Calculated properties

PbTaNO2 (space group P4mm)
functional: SevenNet-l3i5 (machine-learned potential)
energy of formation: -1.58 eV/atom

C16H10ZnN4O2 (space group P-1), at 2 GPa
functional: r2SCAN
hole mass (harmonic mean over directions): 1.998 m_e

AgSbS (space group Pnma)
functional: HSEsol
calculated band gap: 0.76 eV

Al4Pt5PdCe2 (space group Cmmm), on the lattice of Ca2PdPt5Al4
functional: r2SCAN
spin polarisation near the Fermi level: 52.14 %
largest spin moment on one atom: 0.998 μB

NbTaHf2S8 (space group P3m1)
functional: rVV10
lowest optical phonon at the zone centre (negative if imaginary): 17.94 cm⁻¹

AlGaIn5N7 (space group R3m)
functional: PET-MAD-S 1.6 (machine-learned potential)
energy of formation: -0.12 eV/atom

HgMg3S4 (space group P-43m)
functional: r2SCAN
energy of formation: -1.29 eV/atom

AuMgAs (space group P6_3/mmc), on the lattice of MgAuP
functional: revTPSS
calculated band gap: 0.00 eV